the Σ9 (552)/(-1-12)[1-10] asymmetric tilt grain boundary in bcc Nb was studied in r²SCAN (remark: this method missed its lab check), where its interfacial energy of the grain boundary equals 1.225 J m-2 and its interfacial excess volume per unit area equals 0.13 Å.
The reaction Ru(tmm)(CO)3 → Ru(tmm)(CO)2* + CO* (Ru(tmm)(CO)3 = tricarbonyl(trimethylenemethane)ruthenium) at a full inhibitor layer of acetic acid (bound by AcOH → C2H3O2* + ½ H2; 7.4 per nm²), less one molecule per cell, on bare W(110) (1.48 nm² cell, gas at 10 Pa) was studied in transition-state theory on rev-vdW-DF2//r2SCAN+rVV10 (remark: not checked against measurements; a lower path may exist; an unconfirmed saddle; the inhibitors move aside, over an unknown barrier; with estimated vibrations), where its log10 of net reaction events per site per second at 150 °C, disregarding competing reactions equals -27.3, its log10 of net reaction events per site per second at 250 °C, disregarding competing reactions equals -22.7 and its log10 of net reaction events per site per second at 350 °C, disregarding competing reactions equals -19.5.
A free-standing 1.81 nm thick (111) film of Ta in Im-3m (19 atomic layers) was studied in PBEsol + non-self-consistent spin-orbit coupling on rescaled r2SCAN geometries (remark: functionals differ widely on its moments), where its DOS at E$_{F}$ equals 1.47 states/(eV atom).
NH$_{3}$ adsorbed on the Al-terminated RuAl(100) surface was studied in RPBE//rev-vdW-DF2 (remark: the same calculation in rev-vdW-DF2 missed its lab check on binding energies), where its ΔG$_{ads}$ (harmonic approximation, 200 °C, 10 Pa) equals 0.55 eV, its ΔG$_{ads}$ (harmonic approximation, 300 °C, 10 Pa) equals 0.77 eV and its ΔG$_{ads}$ (harmonic approximation, 400 °C, 10 Pa) equals 0.98 eV.
Within r²SCAN, the $\mathrm{B_{i}}$ defect in monoclinic hafnium(IV) oxide (M$_{tot}$ = 1 μ_B at q = 0, M$_{tot}$ = 0 μ_B at q = -1) (remark: one charge is never the lowest (negative U); one vibration describes it poorly; the host also self-traps holes; such barriers missed their lab check, and real ones can be far lower) is found to have a Marcus barrier for hole capture in charge state -1 of 1.46 eV.
Within r2SCAN+rVV10//rev-vdW-DF2, the decomposition of surface-bound RuO$_{4}$ to surface-bound RuO$_{3}$ and O on Ru(0001) with 5.9 coadsorbed NH per nm² (lateral cell area: 1.02 nm²) (remark: the same calculation in rev-vdW-DF2 missed its lab check on clean surfaces' barriers; an adsorbed state may be short-lived; the top lies below the separated reactants or products) is found to have a transition-state energy relative to the adsorbed reactant of -0.01 eV.
CpH adsorbed on Si/Ti-terminated Ti5Si3(0001) was studied in detailed balance with unit sticking on optB88-vdW//rev-vdW-DF2 (remark: the same calculation in rev-vdW-DF2 missed its lab check on binding energies; the program warned about an electronic state), where its log10 of the thermal desorption rate constant k$_{des}$ in s⁻¹ at 200 °C equals -4.2, its log10 of the thermal desorption rate constant k$_{des}$ in s⁻¹ at 300 °C equals -0.4 and its log10 of the thermal desorption rate constant k$_{des}$ in s⁻¹ at 400 °C equals 2.3.
Within r2SCAN-D4//ωB97X-D3(BJ), the gas-phase dissociation Mo(NtBu)Br2 → MoBr2 + NtBu (remark: not checked against measurements) is found to have a dissociation energy at 0 K of 4.86 eV.
Within HSE06 on r2SCAN+rVV10 geometries, wurtzite Al0.75Sc0.25N with Ga on 8.33% of the cation sites (stress-free, one quasi-random Al32Sc12Ga4N48 cell, lowest unconstrained path found for polarization reversal in 48 formula units) (remark: not checked against measurements) is found to have a polarization switching barrier of 72.1 meV per formula unit.
Within LDA, the polar Pca2₁ phase of ZrO$_{2}$ with 12.5 cat.% Ce (coherently strained (001) film, -2% biaxial, disorder represented by one Zr$_{28}$Ce$_{4}$O$_{64}$ quasirandom cell, single ferroelectric domain, 1-axis long, 3-axis parallel to the fluorite-referenced polarization) (remark: not checked against measurements) is found to have a C$_{11}$ of 422 GPa, a C$_{22}$ of 396 GPa, a C$_{33}$ of 422 GPa, a C$_{23}$ of 162 GPa, a C$_{13}$ of 162 GPa and a C$_{12}$ of 202 GPa.
Within RPBE//rev-vdW-DF2, the reaction AlH2(Cp)* → AlH2* + (Cp)* on Al-terminated θ-CuAl2(001) (remark: this method puts whole depositions too far uphill) is found to have a reaction energy relative to isolated adsorbed species, without coadsorbate interactions of 0.09 eV.
Within CCSD(T)//ωB97X-D3(BJ), the gas-phase DEA reaction TiOCl$_{2}$ + e⁻ → TiOCl + Cl⁻ (remark: not checked against measurements; some of this molecule's thresholds have a large triples correction) is found to have a thermodynamic threshold energy at 0 K of 1.25 eV.
the SnCl$_{4}$ + SiH$_{2}$I$_{2}$ → SnCl$_{3}$I + SiH$_{2}$ClI TS (ligand exchange, gas phase) (singlet reaction channel) was studied in ωB97X-D3(BJ), where its length of the Sn-Cl bond being cleaved equals 2.69 Å, its MBO of the breaking Sn–Cl bond equals 0.45, its length of the Si-I bond being cleaved equals 2.67 Å, its MBO of the breaking Si–I bond equals 0.68, its Sn-I distance (forming bond) equals 2.70 Å and its Mayer bond order between the bond-forming Sn and I atoms equals 0.81.
Within r2SCAN-D4//ωB97X-D3(BJ), the gas-phase dissociative electron attachment e⁻ + TaCl4(NSi2H6) → TaCl3(NSi2H6)⁻ (rearranged) + Cl (remark: not checked against measurements) is found to have a thermodynamic threshold energy at 0 K of 1.92 eV.
The 91 O atoms in amorphous In-Ga-Zn oxide (In:Ga:Zn = 2:1:2) (defect-free, quenched sample 1) was studied in HSE06 on r2SCAN geometries (remark: such values missed their lab check; a learned potential made the glass), where its average magnitude of the ¹⁷O quadrupole coupling constant C_Q over all O atoms equals 3.31 MHz, its mean abs(C_Q) of ¹⁷O (37 sites, O–metal CN = 3) equals 4.62 MHz and its mean abs(C_Q) of ¹⁷O (54 sites, O–metal CN = 4) equals 2.41 MHz.
Within r²SCAN, interstitial Cl in amorphous In-Ga oxide (In:Ga = 1:1) (charge -1, as a chloride ion, with Cl bonded to In at 2.59 Å, In at 2.60 Å, In at 2.78 Å) (remark: a learned potential made the glass) is found to have a harmonic wavenumber of the highest localised defect vibration (host immobilised) of 273 cm⁻¹ and an AIM charge q(Cl) of that atom of -0.69 e.
Within RPBE, rock-salt tantalum(III) nitride (remark: not checked against measurements; the phonons aren't converged; the lattice has imaginary phonons at 295 K in one or more functionals) is found to have a product of bulk resistivity and electron mean free path, ρ₀λ, for constant mean free path of 4.73 ×10⁻¹⁶ Ω m².
The migration of a lattice Ti atom into a neighboring V_Ti site in Al$_{2}$Ti in Cmmm, No. 65 (migration vector (0.5, 0.19, 0) in lattice coordinates, length 2.99 Å, a < b setting) was studied in PBEsol + a wind-force scattering model (remark: the same calculation in r2SCAN missed its lab check; not relaxed in its magnetic state; its sign is often wrong in transition metals), where its wind effective valence times resistivity, K, with the current parallel to the atomic jump (negative sign for a wind force along the electron flow) equals -80 μΩ·cm.
Within RPBE at r2SCAN's lattice, the $\mathrm{H_{i}}$–$\mathrm{O_{i}}$ center in ordered Hf$_{0.5}$Zr$_{0.5}$O$_{2}$ in Pc, No. 7 (polar orthorhombic phase, Hf and Zr in alternate (001) planes, charge +1, at a 3-fold site of O, C1 symmetry, local vibrational mode: the 2nd highest of 4, mainly a stretch of O-O) (remark: its lab check passed, but had no case like this) is found to have a vibrational frequency in the harmonic approximation of 940 cm⁻¹.
Within binary-encounter-Bethe (BEB) theory on Hartree-Fock orbitals with an ωB97M-V threshold, gaseous Zn(nPr) (name: propylzinc) (remark: not checked against measurements) is found to have a total EI cross section (50 eV) of 11.0 Å², a total EI cross section (70 eV) of 11.5 Å², a total EI cross section (100 eV) of 11.2 Å², a total EI cross section (200 eV) of 9.00 Å², a total EI cross section (500 eV) of 5.52 Å² and a total EI cross section (1000 eV) of 3.45 Å².
Pt_2 on α-Al$_{2}$O$_{3}$(0001) with 15.3 μ-OH per nm² (hydroxylated surface) (most stable isomer not lying flat on the surface) was studied in r2SCAN+rVV10, where its minimum Pt–Pt distance within the cluster equals 2.30 Å, its shortest bond length to surface O equals 2.09 Å, its net Bader charge of the cluster equals -0.14 e, its cluster-projected net spin moment, Hirshfeld scheme equals 1.9 μB and its metal–support adhesion energy of the whole cluster, with the free cluster held in its adsorbed shape (positive if bound) equals 2.08 eV.
An O atom (bonded to 3 In; 3.30 Å from the defect) at an O vacancy holding two H (charge 0; as two H on metals; the missing O was bonded to 3 In and 1 Zn; nearest metals In at 2.1 Å, In at 2.2 Å, Zn at 2.3 Å, In at 3.1 Å and In at 3.2 Å) in amorphous oxide with a metal composition of In:Ga:Zn = 10:1:1 was studied in r²SCAN (remark: not checked against measurements; a learned potential made the glass; with the core hole its sign may differ), where its initial-state O 1s binding energy relative to the average for oxygen in the defect-free film equals -0.46 eV and its change in the atom's initial-state O 1s binding energy on introducing the defect equals -0.38 eV.
The W_Cu–S_Cu defect pair in copper in Fm-3m, No. 225 (cell with 108 lattice sites, actual separation 2.38 Å, nominal site separation 2.53 Å, 4 mutual host neighbours) was studied in PBEsol on rescaled r2SCAN geometries (remark: the same calculation in r2SCAN missed its lab check on indium's pairs in Cu and Ag; the interaction reaches far, so further shells and periodic images may matter), where its binding energy E$_{b}$ (positive values indicate an attractive interaction) equals 0.251 eV.
the reaction (Cp)* → CHCHCHCHCH* on Ni(111) was studied in optB88-vdW//rev-vdW-DF2 (remark: not checked against measurements), where its reaction energy relative to isolated adsorbed species, without coadsorbate interactions equals 0.61 eV.